Simulation summary

aluminum in Fm-3m, no. 225, point defect Ni_Al by DFT-r2SCAN → Ni magnetic moment 0 μB, relaxation volume ΔV_rel -9.7 Å3, closest Ni-Al contact 2.75 Å